Simulation summary

With optB88-vdW//rev-vdW-DF2, we obtain for the reaction CH3CH* → CH2CH* + H* on Ru(10-11) (remark: not checked against measurements) a reaction energy E_rxn, non-interacting separate adsorbates of -0.19 eV. With r²SCAN + a Boltzmann size-effect model, we obtain for α′-Ag3In [Pm-3m] ((111) top surface, current in that plane and perpendicular to [10-1], single crystal with fully diffuse surfaces) (remark: not checked against measurements; its bulk resistivity comes from a calculation that missed its lab check) a ρ(295 K) of a square wire, w = h = 5 nm of 25.2 μΩ cm, a ρ(295 K) of a square wire, w = h = 10 nm of 15.3 μΩ cm and a ρ(295 K) of a square wire, w = h = 20 nm of 10.3 μΩ cm. Calculations on isolated cesium adatom on an unsupported 2H-WS2 monolayer with HSE06 hybrid DFT (remark: depends on the cell's size; not checked against measurements) yield an E^f[D^0] with bcc Cs as the Cs reservoir of -0.73 eV. Calculations on a defect pair of substitutional nitrogen on the oxygen site and substitutional titanium on the gallium site in β-Ga2O3 [C2/m, No. 12] (in its lowest form at each charge) with r2SCAN meta-GGA (remark: the pair may not be bound; not checked against measurements) yield a minimum eigenvalue of the elastic dipole tensor P(q = +2), electron chemical potential at the VBM (positive for a defect that expands the host) of -4.0 eV, an elastic dipole tensor, middle principal component, q = +2, E_F at VBM, positive if the defect expands the lattice of 7.7 eV and a largest principal value of the elastic dipole tensor in charge state +2 with the Fermi level at the VBM (positive for lattice expansion) of 10.5 eV. Calculations on perovskite SrTiO3 with 1 Ga for Ti and 1 F for O in 8 formula units (lowest arrangement found, stress-free, space group Pm, pseudocubic axes a ≤ b ≤ c) with DFT (PBEsol) (remark: the same calculation in r2SCAN+rVV10 missed its lab check; the cell is polar, so this may be a frozen ferroelectric's response; its symmetry isn't settled; omits the quantum motion that keeps real SrTiO3 non-polar) yield a frequency of the a-polarised soft phonon of 76 cm⁻¹, a soft-mode frequency (E ∥ b) of 40 cm⁻¹, a soft phonon frequency for polarization along c of 120 cm⁻¹, a relative weight of the soft mode in the phonon part of the permittivity (E ∥ a) of 0.87, a relative contribution of the soft mode to the lattice dielectric constant along b of 0.14 and a proportion of the ionic dielectric response along c arising from the soft phonon of 0.20. Calculations on acetylacetone (enol) adsorbed on α-quartz SiO2(0001) with 9.7 geminal silanols per nm² (coverage 0.70 per nm², intact) with RPBE-D3//r²SCAN+rVV10 (remark: the same calculation in r2SCAN+rVV10 missed its lab check) yield a ΔE_ads (negative means binding) of -0.51 eV. Calculations on the reaction SiH2F2* → SiH2F* + F* on Rh(211) with rev-vdW-DF2 (remark: this method missed its lab check; it probably has a faster way to split; only an estimate, as no saddle converged; a reactant or product has no intact minimum) yield a transition-state energy referenced to the vapour-phase reactant of -1.03 eV. Calculations on Cl2 adsorbed on 4H-SiC(0001), with one OH on each top Si atom (coverage 1.02 per nm², intact) with rev-vdW-DF2//r²SCAN+rVV10 (remark: not checked against measurements; an idealized termination) yield a ΔE_ads (negative means binding) of -0.23 eV.